{"compound": "free-standing GeO₂ in the rutile structure (P42/mnm, (101) slab, thickness = 6 cation layers)", "system": "2×1 cell, on both faces each of 1 O replaced by 2 Cl, 46 Å² cell", "method": "r²SCAN+rVV10", "remark": "not checked against measurements", "d_1,2 (cation layers numbered from the higher-E_vac surface) [Å]": 2.419, "d_2,3 (cation layers numbered from the higher-E_vac surface) [Å]": 2.410, "d_3,4 (cation layers numbered from the higher-E_vac surface) [Å]": 2.407, "d_4,5 (cation layers numbered from the higher-E_vac surface) [Å]": 2.414, "d_5,6 (cation layers numbered from the higher-E_vac surface) [Å]": 2.387}